Within r2SCAN with HSE06 band edges, Sr on Ta's site in Ta3N5 in Cmcm (on the 4c site with 6 N neighbours at a mean 2.08 Å, with chemical potentials relative to the elements of -1.66 eV for Sr and -1.68 eV for Ta) (remark: not converged with the cell's size; not checked against measurements) is found to have a defect formation energy at the valence band maximum (q = +1) of 5.00 eV, a defect formation energy at the valence band maximum (q = 0) of 5.36 eV and a defect formation energy at the valence band maximum (q = -3) of 8.62 eV.

An interstitial cobalt atom (Co<sub>i</sub>) in stibnite (antimony trisulfide) (in the growth that favours it most, with chemical potentials relative to the elements of -0.69 eV for Co) was studied in r2SCAN+rVV10 with HSE06 band edges (remark: a lower state may be missing; not checked against measurements), where its defect formation energy at the valence band maximum (q = +3) equals -0.82 eV, its defect formation energy at the valence band maximum (q = +2) equals -0.76 eV, its defect formation energy at the valence band maximum (q = +1) equals 0.13 eV, its defect formation energy at the valence band maximum (q = 0) equals 1.47 eV, its defect formation energy at the valence band maximum (q = -1) equals 2.82 eV and its defect formation energy at the valence band maximum (q = -2) equals 4.24 eV.

Within r2SCAN+rVV10 with HSE06 band edges, lithium at the gallium position (Li<sub>Ga</sub>) in GaAlSb<sub>2</sub> in P-4m2, #115 (an ordered alloy, in the growth that favours it most, with chemical potentials relative to the elements of -1.01 eV for Li and -0.41 eV for Ga) (remark: not checked against measurements) is found to have a defect formation energy at the valence band maximum (q = -2) of 2.27 eV and a ΔH<sub>f</sub> (E<sub>F</sub> = E<sub>VBM</sub> + E<sub>g</sub>/2) of 1.18 eV.

Within hybrid DFT (HSE06), rhodium at the aluminum position (Rh<sub>Al</sub>) in GaAl<sub>3</sub>P<sub>4</sub> in P-43m, #215 (an ordered alloy, with the pure elements as reservoirs) (remark: a hybrid suits this metal reservoir poorly; not checked against measurements) is found to have a defect formation energy at the valence band maximum (q = -2) of 5.74 eV.

Erbium at the barium position (Er<sub>Ba</sub>) in tetragonal barium titanate in P4mm, #99 (with chemical potentials relative to the elements of 0 eV for Er and 0 eV for Ba) was studied in r2SCAN with HSE06 band edges (remark: the perfect host is probably unstable at 0 K; the guest's 4f shell is frozen; not checked against measurements), where its defect formation energy at the valence band maximum (q = +1) equals -3.43 eV and its ΔH<sub>f</sub> (E<sub>F</sub> = E<sub>VBM</sub> + E<sub>g</sub>/2) equals -1.78 eV.

Within r2SCAN with HSE06 band edges, sodium at the indium position (Na<sub>In</sub>) in InAl<sub>3</sub>As<sub>4</sub> in P-43m, #215 (an ordered alloy, in the growth that favours it most, with chemical potentials relative to the elements of -0.92 eV for Na and -0.66 eV for In) (remark: the defect may not keep this charge in a larger cell; not checked against measurements) is found to have a defect formation energy at the valence band maximum (q = +1) of 2.65 eV.

Within r2SCAN with HSE06 band edges, an interstitial carbon atom (C<sub>i</sub>) in zircon-type ZrSiO<sub>4</sub> (in the growth that favours it most, with chemical potentials relative to the elements of 0 eV for C) (remark: a lower state may be missing; not checked against measurements) is found to have a defect formation energy at the valence band maximum (q = +2) of 0.61 eV, a defect formation energy at the valence band maximum (q = +1) of 3.78 eV, a defect formation energy at the valence band maximum (q = 0) of 6.75 eV, a defect formation energy at the valence band maximum (q = -1) of 10.69 eV, a defect formation energy at the valence band maximum (q = -2) of 15.16 eV and a ΔH<sub>f</sub> (E<sub>F</sub> = E<sub>VBM</sub> + E<sub>g</sub>/2) of 6.75 eV.

Within r2SCAN with HSE06 band edges, aluminum at the titanium position (Al<sub>Ti</sub>) in PZT 50/50 in R3m, #160 (in the growth that favours it most, with chemical potentials relative to the elements of -6.62 eV for Al and -8.05 eV for Ti) (remark: not checked against measurements) is found to have a defect formation energy at the valence band maximum (q = +1) of 1.59 eV.

Barium at the niobium position (Ba<sub>Nb</sub>) in ferroelectric lithium niobate (in the growth that favours it most, with chemical potentials relative to the elements of -6.04 eV for Ba and -7.72 eV for Nb) was studied in r2SCAN with HSE06 band edges (remark: not converged with the cell's size; not checked against measurements), where its defect formation energy at the valence band maximum (q = -3) equals 12.52 eV and its ΔH<sub>f</sub> (E<sub>F</sub> = E<sub>VBM</sub> + E<sub>g</sub>/2) equals 4.98 eV.

Erbium at the beryllium position (Er<sub>Be</sub>) in wurtzite beryllium oxide (with chemical potentials relative to the elements of 0 eV for Er and 0 eV for Be) was studied in r2SCAN with HSE06 band edges (remark: the guest's 4f shell is frozen; not checked against measurements), where its defect formation energy at the valence band maximum (q = +1) equals -1.15 eV, its defect formation energy at the valence band maximum (q = 0) equals 6.88 eV, its defect formation energy at the valence band maximum (q = -1) equals 15.15 eV, its defect formation energy at the valence band maximum (q = -2) equals 23.91 eV and its ΔH<sub>f</sub> (E<sub>F</sub> = E<sub>VBM</sub> + E<sub>g</sub>/2) equals 3.64 eV.

Within r2SCAN+rVV10 with HSE06 band edges, rhodium at the gallium position (Rh<sub>Ga</sub>) in zincblende gallium antimonide (in the growth that favours it most, with chemical potentials relative to the elements of -1.27 eV for Rh and -0.26 eV for Ga) (remark: an unsure finite-size correction; not checked against measurements) is found to have a defect formation energy at the valence band maximum (q = -1) of 2.87 eV, a defect formation energy at the valence band maximum (q = -2) of 3.79 eV and a defect formation energy at the valence band maximum (q = -3) of 5.20 eV.

Sn on C's site in Si2CN4 in Aea2 (with chemical potentials relative to the elements of 0 eV for Sn and 0 eV for C) was studied in r2SCAN with HSE06 band edges + a polaron self-interaction correction (remark: the host itself is unstable; the chemical potentials are unsure; not converged with the cell's size; not checked against measurements), where its defect formation energy at the valence band maximum (q = +1) equals 3.40 eV.